Computed values

Compound & Symmetry & Case & Method & Remark & Emission linewidth at room temperature for electron capture by the 0 charge state [eV] \\
\hline
Na$_{3}$BP$_{2}$ & P2$_{1}$/c, #14 & point defect Be$_{\mathrm{B}}$ & r2SCAN with HSE06 band edges & further charges may be stable & 0.35 \\